r²SCAN gives Si5C3 [Amm2, #38] (at p = 8 GPa) a V/N of 11.6 Å3/atom.
r²SCAN predicts that Cu3AsSe3S [R3m] has a V/N of 20.6 Å3/atom.
r²SCAN+SOC gives W2IrCu [Fmmm, #69] a V/N of 14.4 Å3/atom.
LDA predicts that Hf2Zn [I4/mmm, #139] has a formation energy per atom of -0.18 eV per atom.
MACE-MPA-0 (machine-learned potential) predicts that HfGaSe [P4/nmm, #129] has a V/N of 19.0 Å3/atom.
r²SCAN predicts that Rb3LuBr6 [R-3, #148] has a lowest ω_opt(Γ) (< 0 if imaginary) of 34.22 cm^-1, an average high-frequency dielectric constant of 2.601, a directionally averaged long-wavelength refractive index of 1.613 and a ne − no of 0.011.
HSE gives Pb6CdTe7 [I4/mmm] a V/N of 33.8 Å3/atom.
GGA-PBEsol gives Ca2Y2AgAuTe6 [Amm2] (-1% biaxial strain in the (001) plane) (remark: doubtful) an average high-frequency dielectric constant of 11.63 and a directionally averaged long-wavelength refractive index of 3.411.
r²SCAN gives TiV2MoO6 [R3, #146] (ε_biax = -2.4% in the (11-20) plane) (remark: doubtful) a net magnetization of 0.20 μB per atom.
GAM predicts that ordered Ga0.25Al0.75P0.5Sb0.5 [R3m, #160] has a formation energy per atom of 0.19 eV per atom.
MACE-MPA-0 (machine-learned potential) predicts that V6Nb [R-3] (remark: without LO-TO splitting) has a highest Γ-point phonon frequency of 216 cm^-1.
GGA-PBEsol gives LaCuP2 [I-4m2, #119] a θD from elastic constants of 423.3 K.
vdW-DF gives InSb2O4Br [P4/mmm] a V/N of 17.6 Å3/atom.
PET-OMat-S (machine-learned potential) predicts that HgSnF6 [R-3, #148] has a V/N of 16.9 Å3/atom.
SCAN+rVV10 predicts that H2HgNCl [Pmma, #51] (under uniaxial strain of +1% in the [010] direction) has a total energy per atom referenced to zero strain of 0.276 meV atom⁻¹ and an axial stress under uniaxial loading (tensile positive) of 0.229 GPa.
r²SCAN predicts that Al5As4Sb [I-4m2] has a V/N of 24.1 Å3/atom.